[r2SCAN] CsCl-type LaTl (Pm-3m): density of states within about 0.4 eV of the Fermi level = 0.792 states/eV per atom
[r2SCAN] Fe2WMn3B4 (Amm2): density of states within about 0.4 eV of the Fermi level = 0.419 states/eV per atom, spin polarisation near the Fermi level = 18.48 %, largest spin moment on one atom = 2.668 μB
[MS-B86bl] Zn4Cu4Au (I4/mmm): density of states within about 0.4 eV of the Fermi level = 0.285 states/eV per atom
[r²SCAN+rVV10] In2NbTa2Se6 (C2), Pb-on-Ta substitution (Pb_{Ta}), substituted fraction x = 1/6: density of states within about 0.4 eV of the Fermi level = 0.256 states/eV per atom
[M06-SX] Zr2ZnGa3 (R-3m), Hf substituting for Zr, 1 in 8: density of states within about 0.4 eV of the Fermi level = 0.296 states/eV per atom
[OFR2] Ge3Bi2S6 (R3m), neutral Bi interstitial, 33-atom cell: density of states within about 0.4 eV of the Fermi level = 0.166 states/eV per atom
[HSE06] ScPt3Ga3 (R-3): density of states within about 0.4 eV of the Fermi level = 0.222 states/eV per atom
[r²SCAN+rVV10] Sn2Ga3FeSc3 (P-62m), neutral Fe antisite on the Ga site (Fe_{Ga}), supercell of 27 atoms (remark: doubtful): density of states within about 0.4 eV of the Fermi level = 0.431 states/eV per atom, spin polarisation near the Fermi level = -3.28 %, net spin moment of the cell = 4.036 μB, largest spin moment on one atom = 2.895 μB
[LDA] MgZrGa2 (P4/mmm), neutral Ga vacancy, 32-atom cell: density of states within about 0.4 eV of the Fermi level = 0.329 states/eV per atom
[PBEsol] Mn3NbTi2 (P4/mmm), neutral Mn antisite on the Ti site (Mn_{Ti}), supercell of 24 atoms (remark: doubtful): density of states within about 0.4 eV of the Fermi level = 0.828 states/eV per atom, spin polarisation near the Fermi level = -24.04 %, net spin moment of the cell = 2.583 μB, largest spin moment on one atom = 1.131 μB
[r2SCAN] AgAu2 (I4/mmm), neutral Ag vacancy (V_{Ag}), supercell of 27 atoms: density of states within about 0.4 eV of the Fermi level = 0.252 states/eV per atom
[r2SCAN] BaSi6 (Cmcm), neutral interstitial B (B_{i}), supercell of 28 atoms: density of states within about 0.4 eV of the Fermi level = 0.303 states/eV per atom